Simulation summary

the gas-phase dissociative ionization e⁻ + HfCp(OH)3 → HfCp(OH)2⁺ + OH + 2 e⁻ by PBE0-D3(BJ)//ωB97X-D3(BJ) (remark: not checked against measurements) -> thermochemical threshold energy at 0 K 11.05 eV
B in place of one Si atom 5.1 Å below the Si-terminated C49-TiSi2(021) surface, axes a < c < b by RPBE on rescaled rev-vdW-DF2 geometries (remark: the same calculation in rev-vdW-DF2 missed its lab check on pure metals; the real surface would probably be partly covered by its own adatoms) -> substitution energy (B taken from gaseous BH3 minus 3/2 H2, Si returned to solid Si) 0.51 eV